Compound  Space group  Method  Remark  Reciprocal of the direction-averaged inverse hole effective mass [m_0]
SrMgZn2F8  Cmmm, #65  HISS  doubtful  6.730